First-principles data

otherwise Cl-terminated Si(001)-(2×1), reaction F* + H* → HF(g) (recombinative desorption) at the two atoms of one dimer (Si-F and Si-H), 2.36 nm² cell / rev-vdW-DF2//r2SCAN+rVV10 (remark: r2SCAN+rVV10 missed its lab check on barriers; the saddle may be that of another motion) / activation barrier: 2.58 eV / reverse barrier (from the adsorbed products): 0.17 eV / overall barrier (largest rise from any state to a later one, desorption included): 2.92 eV
pristine GaAs(110), etch step (*AsCl)(*Cl)GaCl2 → the surface without it + GaCl3(g) (GaCl3 leaving; once the site has reacted with 3 Cl2), 1.35 nm² cell / rev-vdW-DF2//r2SCAN+rVV10 (remark: not checked against measurements; no saddle was found) / activation barrier: 0.92 eV / overall barrier (largest rise from any state to a later one, desorption included): 0.92 eV
bare Ge(100)-p(2×2), buckled-dimer reconstruction, reaction SiH2Cl2 → SiH2Cl* + Cl* (dissociative adsorption), 1.28 nm² cell / HSE06-D3(BJ)//r2SCAN+rVV10 (remark: r2SCAN+rVV10 missed its lab check on barriers; a barrierless path may exist) / activation barrier (from the adsorbed state): 0.24 eV / transition-state energy (relative to the separated reactants): -0.35 eV / reverse barrier: 1.18 eV / overall barrier (largest rise from any state to a later one): 0.24 eV
bare amorphous HfO2, ligand transfer O* + BBr3 → O-BBr2* + Br*, which hands Br to a top Hf atom (originally bonded to 5 O), 1.19 nm² cell / r2SCAN+rVV10 (remark: not checked against measurements; no saddle was found; one patch of a glass that a learned potential made; the barrier from the intact adsorbed state is unknown) / activation barrier (from the start of the path): 0.00 eV